First-principles data

Compound	Symmetry	System	Functional	Atomic volume [Å3/atom]
orthorhombic Co2Ni5	Immm	-1% uniaxial strain along [100]	MEAM (force field)	10.9
cubic ordered MgHf0.5Ti0.5O3	Fm-3m	-	MACE-MPA-0 (machine-learned potential)	12.4
cubic K2PbClF6	Fm-3m	at 2 GPa	rev-vdW-DF2	20.0
tetragonal PbCaTa2O6	P4/mmm	at 8 GPa	SevenNet-0 (machine-learned potential)	12.7